According to DFT-HSE06, V_Ge near the interface of SiO2 on strain-relaxed Si0.25Ge0.75(001) (at a depth of 3.3 Å in the Si0.25Ge0.75 from interface 2, with 3 Ge + 1 Si as nearest neighbors) (remark: one site in one model; a nearby site is lower; a lower state of another sort isn't counted; this method missed its lab check) has a defect transition level above the valence band of Si0.25Ge0.75 for charge -1 → -2, without lattice relaxation after the transition of 0.85 eV, a relaxation energy after the vertical transition from charge -1 to -2 of 0.21 eV, a defect transition level above the valence band of Si0.25Ge0.75 for charge -2 → -1, without lattice relaxation after the transition of 0.45 eV, a relaxation energy after the vertical transition from charge -2 to -1 of 0.19 eV and a ΔQ (-1/-2) of 3.1 amu^½ Å.